{"compound": "amorphous 5:1:6 indium-gallium-zinc oxide", "system": "O atom (of a hydroxyl; neighbours Zn at 2.01 Å (which has 4 O), In at 2.17 Å (5 O), Zn at 2.32 Å (5 O); H at 0.990 Å; 0.99 Å from the defect) at interstitial H (charge +1; as a hydroxyl; nearest metals Zn at 2.4 Å, Zn at 2.4 Å, In at 2.5 Å, Zn at 2.8 Å and In at 2.9 Å)", "method": "HSE06 on r²SCAN geometries", "remark": "such values missed their lab check; a learned potential made the glass", "quadrupole coupling C_Q of ¹⁷O [MHz]": -4.24, "field-gradient asymmetry η": 0.49}
{"compound": "the aqueous equilibrium C4H6O4 ⇌ C4H5O4⁻ + H⁺", "system": "ligand, in any protonation state: succinate", "method": "LC-ωPBE-D3(BJ)/SMD//B3LYP-D4 with no outer waters and a literature proton hydration energy", "remark": "the same calculation in ωB97M-V/SMD missed its lab check; the method's mean absolute error on like measurements is 3.8 log units", "pKa at 25 °C": 8.4}